DFT results

Calculations on an O atom (bonded to 2 In and 1 Zn; to 2 In, 1 Ga and 1 Zn without the defect; 1.92 Å from the defect) at interstitial H (charge +1; as a hydroxyl; nearest metals Ga at 2.3 Å, Zn at 2.4 Å, Zn at 2.6 Å, In at 2.8 Å and In at 2.8 Å) in amorphous-phase InGaZnO4 with LAK on r2SCAN geometries (remark: such values missed their lab check; a learned potential made the glass; includes a lasting rearrangement of the glass) yield a NQCC C_Q for ¹⁷O of 4.73 MHz.